monoclinic Ba₄WN₄Cl₂ (space group P2₁/m, no. 11); r2SCAN+rVV10 shifted to the HSE06 gap; zero-frequency electronic refractive index: 2.08; optical dielectric constant: 4.31; refractive index at a wavelength of 589 nm: 2.16; Δn (long-wavelength limit): 0.035; birefringence Δn at 589 nm: 0.044; ν_d: 18